{"formula": "Cr2 Mn1 O8 Te1 (100) surface", "sg": "Cmmm", "case": "9.5 Å film", "xc": "MS0", "remark": "not the ground state", "calculated band gap [eV]": 0.00}
{"formula": "HgS", "sg": "Pnma", "measured": "HgS (α (cinnabar), P3121): bulk modulus = 19.4 GPa (298 K)", "xc": "PET-OMat-S+D3(BJ) (machine-learned potential)", "bulk modulus [GPa]": 22}